DFT results

r2SCAN run on LaIn6(101) surface (P4/nbm), film thickness 7.8 Å (remark: doubtful) finished: density of states within about 0.2 eV of the Fermi level = 0.395 states/eV per atom
r2SCAN run on Rb5AgO2Te (P4/mmm), neutral Ag vacancy, 36-atom cell finished: mean outward shift of the defect site's first shell of neighbours = 0.142 Å, largest shift of a host atom = 0.142 Å
PBEsol run on Mg2Zn5S6Se (R3m), substitutional copper on the zinc site (site 5 of 5), 1-in-15 replacement finished: substitution energy = 1.8 eV
PET-OMAD-S (machine-learned potential) run on YPt3P (I4mm) (remark: without LO-TO splitting) finished: top optical phonon = 455 cm-1
r2SCAN run on Zr4AsSe5 (C2/m) finished: volume = 24 Å³/atom
HSEsol run on Al2PSb (R3m) finished: calculated band gap = 0.9 eV
LDA run on BaZn2Sb2(11-20) surface (P-3m1), film thickness 9.1 Å (remark: doubtful: it includes the strain energy of another functional's geometry) finished: surface energy = 0.5 J/m2
PBEsol run on MnRhBi3 (C2/m), Re substituting for Mn (10-fold site), 1 in 6 finished: substitution energy = 1.7 eV